Calculated properties

* bond scission in SiI<sub>3</sub>N(C(CH<sub>3</sub>)(NCH(CH<sub>3</sub>)<sub>2</sub>))(CH(CH<sub>3</sub>)<sub>2</sub>)* giving iPr-amd* + SiI<sub>3</sub>* on NiSi(111) with mixed Ni/Si termination, iPr-amd: N,N'-diisopropylacetamidinate: harmonic transition-state theory on rev-vdW-DF2 (remark: this method missed its lab check on barriers; only an estimate, as no saddle converged) log10 of the backward rate constant in s⁻¹ (300 °C, per site at unit coverages) -9.6, log10 of the reaction probability per collision from the gas (300 °C) -1.2
* monoclinic HfO<sub>2</sub> in P2<sub>1</sub>/c, monoclinic, Mo incorporated on the Hf sublattice (MoHf), total magnetization (μB): 1 for q = +1, 2 for q = 0: DD-r²SCAN (remark: such values missed their lab check) relaxation energy (charge +1, from the geometry of charge 0) 1.01 eV, Huang Rhys factor (charge +1, from the geometry of charge 0) 20, effective phonon energy (charge +1, along the +1/0 configuration coordinate) 43 meV, relaxation energy (charge 0, from the geometry of charge +1) 1.09 eV, Huang Rhys factor (charge 0, from the geometry of charge +1) 22, effective phonon energy (charge 0, along the +1/0 configuration coordinate) 43 meV
* amorphous In-Ga-Zn oxide (In:Ga:Zn = 10:1:1), H atom (neighbours In at 1.80 Å (which has 4 O), In at 1.99 Å (5 O); nearest O at 2.45 and 2.56 Å) at an O vacancy holding one H (charge -1; as H on metal; the missing O was bonded to 4 In; nearest metals In at 2.2 Å, In at 2.4 Å, In at 2.5 Å, In at 2.6 Å and In at 2.6 Å): r2SCAN (remark: such values missed their lab check, which had only other elements; a learned potential made the glass; it may ionize in a larger cell; metals trap two of the electrons, and in HSE06 such forms are almost never as stable as charge +1) quadrupole coupling C_Q of ²H 0.063 MHz, field-gradient asymmetry η 0.28
* h-BN, Ag interstitial defect (Ag<sub>i</sub>), chemical potentials referenced to the elemental phases: r²SCAN+rVV10 with HSE06 band edges (remark: a lower state may be missing; not checked against measurements) formation energy with Fermi level in mid gap 3.85 eV, most stable charge with Fermi level in mid gap 1 e